Calculated properties

La₂Ir₄AuGe₃ (space group No. 115) / r2SCAN / ε″ (interband, 3 eV): 13 / ε″ (interband, 5 eV): 8.3
Ca₄AlSi₃ (space group No. 25) / r2SCAN / V/N: 24.9 Å3/atom
Cu₂RuO₅ (space group No. 99) / r2SCAN+rVV10 / effective hole mass parallel to the ab plane: 0.35 m₀
PbPaF₇ (space group No. 11) / r2SCAN / dNN(Pa–F): 2.12 Å / dNN(Pb–F): 2.37 Å
Sr₈Ag₂Si (space group No. 8) / r2SCAN / dNN(Sr–Ag): 3.18 Å / dNN(Sr–Si): 3.24 Å
BaPbSi₂O₆ (space group No. 63) / r2SCAN / shear modulus μ: 37.3 GPa / modulus of elasticity in tension: 94.6 GPa / Poisson's ratio: 0.27 / density ρ: 5.26 g cm⁻³ / B: 66.7 GPa / universal anisotropy index (5G_V/GR + KV/KR − 6): 1.4
CsZn2ScBr8 (space group R-3) / r2SCAN+rVV10 / average partial charge on cesium by Bader partitioning: 0.87 e / average partial charge on zinc by Bader partitioning: 1.03 e / average partial charge on scandium by Bader partitioning: 1.93 e / average partial charge on bromine by Bader partitioning: -0.61 e
V₃CrB₄ (space group No. 25) / r2SCAN / V 3d orbital occupancy per atom: 3.9 / mean energy of the filled vanadium 3d states measured from the Fermi level: -2.72 eV / Cr 3d orbital occupancy per atom: 5.2 / mean energy of the filled chromium 3d states measured from the Fermi level: -2.76 eV / B 2p orbital occupancy per atom: 2.6 / mean energy of the filled boron 2p states measured from the Fermi level: -4.86 eV
CuFeSe₄ (space group No. 14) / r2SCAN / mean Cu Bader volume: 12.5 Å3 / mean Fe Bader volume: 11.4 Å3 / mean Se Bader volume: 22.9 Å3
KSiSe₃ (space group No. 2) / r2SCAN+rVV10 / Vzz(K): 0.91 ×10²¹ V/m² / EFG asymmetry parameter η at the K site: 0.32 / K NQCC (absolute value): 1.32 MHz / highest NQR transition frequency for K: 0.673 MHz / Vzz(Si): -3.06 ×10²¹ V/m² / EFG asymmetry parameter η at the Si site: 0.36
Hf₂MnCo₃ (space group No. 166) / r2SCAN / magnitude of the Hf spin magnetic moment with spin-orbit coupling: 0.37 Bohr magnetons / magnitude of the Mn spin magnetic moment with spin-orbit coupling: 2.79 Bohr magnetons / magnitude of the Co spin magnetic moment with spin-orbit coupling: 1.41 Bohr magnetons / net spin moment with SOC: 5.45 μB per formula unit
Na2RuO4 (space group P21/c) / r2SCAN shifted to the HSE06 gap / calculated E_onset − Eg: 0.06 eV / photon energy at which the direct absorption coefficient reaches 10 μm⁻¹: 2.76 eV / absorption coefficient at 589 nm from direct transitions: 0.00 per μm / η_max of an ideal 0.5 μm thick solar cell (direct transitions only): 10.7 %
WPt₆In (space group No. 123) / r2SCAN / total DOS at the Fermi energy calculated with SOC: 0.57 per eV per atom
Na₄PuMo₄O₁₆ (space group No. 88) / r2SCAN / 16 component of the elastic stiffness tensor in Voigt notation: -6.1 GPa
Ag2IBr (space group I-42d) / HSE06 / calculated direct gap Eg^dir: 2.43 eV / calculated SOC-corrected band gap: 2.23 eV / calculated smallest same-k valence-to-conduction gap with SOC: 2.23 eV
SrCaPd₂P₂ (space group No. 164) / r2SCAN / ε″ (interband, 3 eV): 6.1 / ε″ (interband, 5 eV): 5.6
K₂LiInAs₂ (space group No. 64) / r2SCAN+rVV10 / ratio of bulk modulus to shear modulus: 1.60 / longitudinal sound velocity vL: 3.81 km s⁻¹ / transverse speed of sound: 2.22 km s⁻¹ / Debye-averaged speed of sound: 2.47 km s⁻¹ / Debye temperature TD: 247 K / minimum lattice thermal conductivity: 0.52 W/(m K)
Fe3O2(BO3) (space group P2/m) / r2SCAN+U / energy separation to the next valence band of the same spin: 0.00 eV
Sc₂TaIr₅B₂ (space group No. 127) / r2SCAN / mean ε2 over 800–2500 nm (interband only, no Drude term): 12
Y₃Ag₃TiSe₈ (space group No. 166) / r2SCAN+rVV10 / CBM effective mass: 1.80 m₀
TiNiPdCu (space group No. 119) / r2SCAN / ε″ (interband, 3 eV): 21 / ε″ (interband, 5 eV): 7.4
CoMnPa₂O₈ (space group No. 82) / r2SCAN+U / NV (300 K): 7.3e+19 per cm³ / energy separation to the next valence band of the same spin: 0.21 eV / energy offset to the valence-band maximum of the other spin channel: 0.36 eV
TlPbYF₆ (space group No. 102) / r2SCAN / dNN(Y–F): 2.18 Å / dNN(Pb–F): 2.43 Å / dNN(Tl–F): 2.63 Å
LaIr₂GeSi (space group No. 107) / r2SCAN / dNN(Ir–Si): 2.39 Å / dNN(Ir–Ge): 2.50 Å / dNN(La–Ge): 3.22 Å